Compound; Symmetry; Case; Functional; E_vac − E_VBM [eV]
trigonal InBPSb; #156; (11-20) surface, 7.8 Å slab; WC; 4.68